Computed values

InAlO3 (P63/mmc), at 9 GPa
functional: PBE
V/N: 10.8 A^3/atom

PbSi3C4 (Amm2)
functional: PET-MAD-S 1.6 (machine-learned potential)
V/N: 12.2 A^3/atom

trigonal ordered Sn0.125Ge0.125Si0.75 (P3m1, no. 156)
functional: PBE
V/N: 22.5 A^3/atom

monoclinic Ni3PtGeSi3 (Pm, no. 6), -0.8% biaxial strain in the (001) plane
functional: SevenNet-0 (machine-learned potential)
V/N: 13.3 A^3/atom